DFT results

[r2SCAN+rVV10] clean Ge(001)-2×1, reaction NH3(g) → NH2* + H* (dissociative adsorption) at neighbouring atoms of two dimers in one row (bare Ge and bare Ge), 2.56 nm² cell: d(N–Ge) at the TS (bond formed) = 1.95 Å, d(H–Ge) at the TS (bond formed) = 1.71 Å, d(N–H) at the TS (bond cleaved) = 1.64 Å, lower bound on the imaginary mode frequency at the first-order saddle point = 974 cm⁻¹